{"formula": "IrNi2Sb6", "sg": "P-31m", "xc": "SOGGA", "density of electronic states g(E) within roughly 0.4 eV on either side of the Fermi level [states/eV per atom]": 0.311}
{"formula": "Ca2Sc2Sb2P", "sg": "I4/mmm, no. 139", "case": "V_Ca⁰ center, 35-atom supercell, referenced to the pure elements", "xc": "MACE-MPA-0 (machine-learned potential)", "formation energy E_f [eV]": 2.01}
{"formula": "Ti3Mo5", "sg": "C2/m", "xc": "PBEsol", "incompressibility [GPa]": 210}
{"formula": "NbRu3Ge2", "sg": "P4/mmm, no. 123", "xc": "HSEsol", "density of electronic states g(E) within roughly 0.4 eV on either side of the Fermi level [states/eV per atom]": 0.452}
{"formula": "Bi2OSF2", "sg": "Pmc21", "xc": "r²SCAN", "calculated smallest valence-to-conduction band gap at the same k-point [eV]": 2.876}
{"formula": "Y3ScRh4Te4", "sg": "P-43m", "xc": "mBEEF", "E_form [eV atom⁻¹]": -1.26}
{"formula": "Ga5Ge", "sg": "Cmmm", "xc": "SevenNet-0 (machine-learned potential)", "shear modulus (VRH average) [GPa]": 2.34, "E_Hill [GPa]": 6.90, "νH": 0.476, "polycrystalline longitudinal sound velocity [km/s]": 2.905, "polycrystalline transverse sound velocity [km/s]": 0.621, "Debye temperature (elastic) [K]": 78.86}
{"formula": "In2Ga3Sb5", "sg": "F222", "case": "Ge substituting for Sb (next to 4 In and 2 Sb), 1 in 15", "xc": "r²SCAN", "substitution energy [eV]": 0.36}
{"formula": "Rh2AsBi", "sg": "P21/c, no. 14", "case": "(010) surface, d_slab = 9.8 Å", "xc": "HSE06", "electron work function [eV]": 4.58}
{"formula": "FeIr2Ni", "sg": "I-4m2, no. 119", "xc": "PBEsol", "a-axis length [Å]": 3.639, "cell length c [Å]": 7.511, "density [g/cm³]": 16.66, "mean NN distance [Å]": 2.573, "smallest interatomic separation [Å]": 2.573}
{"formula": "Al4PAs3", "sg": "Pm, no. 6", "case": "V_Al⁰ center (site 3 of 4), 32-atom supercell, referenced to the pure elements", "xc": "PET-OMat-S (machine-learned potential)", "formation energy E_f [eV]": 4.34}
{"formula": "Mg2La8In", "sg": "C2/m, no. 12", "case": "(001) surface, d_slab = 15.2 Å", "xc": "HSE06", "electron work function [eV]": 2.96}
{"formula": "Y4InSnC2", "sg": "P-6m2", "case": "(11-20) surface, 7.1 Å film", "xc": "PBEsol", "surface formation energy [J/m^2]": 1.12}
{"formula": "Ba3SrHf2Se8", "sg": "Pm", "xc": "r²SCAN", "remark": "doubtful: the cell and its end members may not have kept one structure", "energy relative to the composition-weighted average of Ba2HfSe4 and Sr2HfSe4 in their P21/m forms [meV/atom]": 0.163}
{"formula": "Fe2CoNi", "sg": "Pmmm", "xc": "BEEF-vdW", "magnetic moment [Bohr magnetons per atom]": 1.81}
{"formula": "TaNbIn", "sg": "I4mm", "case": "(100) surface, 8.7 Å film", "xc": "HSE06", "remark": "doubtful: it includes the strain energy of another functional's geometry", "surface formation energy [J/m^2]": 2.41}